First-principles data

W_In + H near the interface of amorphous Al2O3 on amorphous In3GaZn2O8, 6.5 Å into the amorphous In3GaZn2O8 from interface 1
functional: DFT-HSE06
remark: one site in one model; this method missed its lab check
Fermi contact coupling of 183W at the atom carrying the most spin, charge state +3: -150.6 MHz